Simulation summary

[PBEsol+D3(BJ)] Cs₃F₂Cl (P3̄m1), (101̄0) slab, slab thickness = 7.6 Å: ionization potential (IP) = 5.08 eV
[HSE06] ordered Mg₀.₂Cd₀.₈O (I4/mmm), (110) slab, slab thickness = 4.6 Å: ionization potential (IP) = 5.26 eV
[TASK] Ga3PAs2, (010) film, about 10 Å thick ({10-10} on the underlying hexagonal axes), with Sb for the outermost As: ionization potential (IP) = 3.99 eV
[GGA-PBEsol] Sc₂Ga₃AlN₆ (C2/m), (100) slab, slab thickness = 13.6 Å: ionization potential (IP) = 4.25 eV
[r2SCAN+D4] Sr₂LuBiO₆ (P2₁/c), (010) slab, slab thickness = 8.9 Å: ionization potential (IP) = 5.76 eV
[HSE06] Cs₂UO₄ (I4/mmm), (100) slab, slab thickness = 6.6 Å: ionization potential (IP) = 3.91 eV
[HISS+SOC] Ag₂CdGeSe₂Te₂ (Fmm2), (110) slab, slab thickness = 6.1 Å: ionization potential (IP) = 5.96 eV
[HISS] CaAg2SiSe4 (I222), (100) surface, 14.1 Å film: ionization potential (IP) = 5.90 eV